First-principles data

C7BrF4N (space group Pna2_1), at 4 GPa
functional: TASK
computed bandgap: 3.55 eV

SrBa4O5 (space group C2/m)
functional: r2SCAN
computed bandgap: 2.47 eV

BiSb3SeTe5, sheet
functional: HSE06@PBE
remark: doubtful
electron affinity χ: 4.15 eV

Ga4B3N7 (space group R3m)
functional: HSEsol
computed direct band gap: 4.023 eV
direction-averaged hole mass mh (harmonic mean): 0.545 m_e